Computed values

crystal, symmetry, functional, result
Ti2NbAl5, I4/mmm, r²SCAN, shear modulus 83 GPa; Young's modulus 204 GPa
Gd2Fe2Br, P63/mmc, r²SCAN, energy of formation -0.58 eV per atom